* Au17Ba2 in R-3m, ISPIN = 1: r²SCAN+rVV10 formation enthalpy -0.30 eV/atom
* Nb3Se6V in P6322: DFT-r2SCAN formation enthalpy -1.10 eV/atom
* Se4Sn3 in R-3m: r²SCAN+rVV10 formation enthalpy -0.42 eV/atom
* Al6Tc in Cmcm: DFT-r2SCAN formation enthalpy -0.28 eV/atom